First-principles data

NdBi<sub>2</sub>O<sub>4</sub>Br in P4/mmm, missing Bi atom (v<sub>Bi</sub>); r2SCAN with HSE06 band edges (remark: 4f levels left out); (0/1+) level relative to the valence band maximum: 0.94 eV; (0/1+) level's depth below the conduction band minimum: 1.20 eV
LiN3 in C2/m, (100) surface, ending in N over LiN; r2SCAN meta-GGA; specific surface energy: 0.25 J/m²
Sn<sub>x</sub>Pt<sub>1−x</sub>Se<sub>2</sub> (x = 0.762) in P-3m1, statistically disordered mixed crystal; r2SCAN+rVV10; energy of mixing: -14.4 meV atom⁻¹; mixing enthalpy interaction parameter: -0.238 eV per shared site; density: 6.44 g/cm3; volume expansion relative to Vegard's rule: 1.2 %
Ba<sub>2</sub>CaAl<sub>2</sub>As<sub>4</sub> in C2/m, substitutional Cr impurity at the Al site (Cr<sub>Al</sub>); r2SCAN+rVV10 with HSE06 band edges; spectral width of the emission at T = 300 K (h⁺ capture, initial q = -1): 0.22 eV